Calculated properties

Crystal, Symmetry, Functional, Remark, Maximum zone-center phonon frequency (no LO-TO splitting) [1/cm]
Fe3Co2Pt, P-3m1, MACE-MPA-0 (machine-learned potential), without LO-TO splitting, 255